DFT results

cubic Li2AuSn (space group F-43m) by r2SCAN meta-GGA => volume-normalised absorption cross-section of a small spherical particle in water over 400–700 nm 30 μm²/μm³, volume-normalised absorption cross-section of a small spherical particle in water over 700–1350 nm 3.2 μm²/μm³
tetragonal Ba2Au5Ga2 (space group P4/mmm) by r2SCAN meta-GGA => volume-normalised absorption cross-section of a small spherical particle in water over 400–700 nm 22 μm²/μm³, volume-normalised absorption cross-section of a small spherical particle in water over 700–1350 nm 8.0 μm²/μm³
monoclinic Mg2Ag3Au4 (space group C2/m) by r2SCAN meta-GGA => volume-normalised absorption cross-section of a small spherical particle in water over 400–700 nm 27 μm²/μm³, volume-normalised absorption cross-section of a small spherical particle in water over 700–1350 nm 1.4 μm²/μm³
tetragonal SrCa2LaCu (space group P4/mmm) by r2SCAN meta-GGA => volume-normalised absorption cross-section of a small spherical particle in water over 400–700 nm 47 μm²/μm³, volume-normalised absorption cross-section of a small spherical particle in water over 700–1350 nm 6.4 μm²/μm³
orthorhombic SrLaAuSi3 (space group Fmmm) by r2SCAN meta-GGA => volume-normalised absorption cross-section of a small spherical particle in water over 400–700 nm 12 μm²/μm³, volume-normalised absorption cross-section of a small spherical particle in water over 700–1350 nm 5.9 μm²/μm³
tetragonal Ta2NiRh (space group I4/mmm) by r2SCAN meta-GGA => volume-normalised absorption cross-section of a small spherical particle in water over 400–700 nm 13 μm²/μm³, volume-normalised absorption cross-section of a small spherical particle in water over 700–1350 nm 4.2 μm²/μm³
Ba2PdPt3Al4 (space group P-4m2) by r2SCAN meta-GGA => volume-normalised absorption cross-section of a small spherical particle in water over 400–700 nm 31 μm²/μm³, volume-normalised absorption cross-section of a small spherical particle in water over 700–1350 nm 5.0 μm²/μm³
tetragonal Sc2NiIr3Si4 (space group P-4m2) by r2SCAN meta-GGA => volume-normalised absorption cross-section of a small spherical particle in water over 400–700 nm 19 μm²/μm³, volume-normalised absorption cross-section of a small spherical particle in water over 700–1350 nm 5.4 μm²/μm³
Y3ScGa12 (space group P4/mmm) by r2SCAN meta-GGA => volume-normalised absorption cross-section of a small spherical particle in water over 400–700 nm 9.8 μm²/μm³, volume-normalised absorption cross-section of a small spherical particle in water over 700–1350 nm 3.7 μm²/μm³
tetragonal Pr2MgGe2 (space group P4/mbm) by r2SCAN meta-GGA => volume-normalised absorption cross-section of a small spherical particle in water over 400–700 nm 11 μm²/μm³, volume-normalised absorption cross-section of a small spherical particle in water over 700–1350 nm 4.2 μm²/μm³
Ta2VMn (space group P4/mmm) by r2SCAN meta-GGA => volume-normalised absorption cross-section of a small spherical particle in water over 400–700 nm 11 μm²/μm³, volume-normalised absorption cross-section of a small spherical particle in water over 700–1350 nm 4.9 μm²/μm³
rhombohedral TlCa3I8 (space group R-3m) by r²SCAN+rVV10 => volume-normalised absorption cross-section of a small spherical particle in water over 400–700 nm 4.2 μm²/μm³, volume-normalised absorption cross-section of a small spherical particle in water over 700–1350 nm 2.7 μm²/μm³
rhombohedral Sc3In2 (space group R-3m) by r2SCAN meta-GGA => volume-normalised absorption cross-section of a small spherical particle in water over 400–700 nm 15 μm²/μm³, volume-normalised absorption cross-section of a small spherical particle in water over 700–1350 nm 6.6 μm²/μm³
cubic ScPtCuSn (space group F-43m) by r2SCAN meta-GGA => volume-normalised absorption cross-section of a small spherical particle in water over 400–700 nm 18 μm²/μm³, volume-normalised absorption cross-section of a small spherical particle in water over 700–1350 nm 2.4 μm²/μm³
rhombohedral Sc4AuZnGa2 (space group R-3m) by r2SCAN meta-GGA => volume-normalised absorption cross-section of a small spherical particle in water over 400–700 nm 16 μm²/μm³, volume-normalised absorption cross-section of a small spherical particle in water over 700–1350 nm 5.6 μm²/μm³
orthorhombic YCu3Ga2 (space group Cmmm) by r2SCAN meta-GGA => volume-normalised absorption cross-section of a small spherical particle in water over 400–700 nm 19 μm²/μm³, volume-normalised absorption cross-section of a small spherical particle in water over 700–1350 nm 7.6 μm²/μm³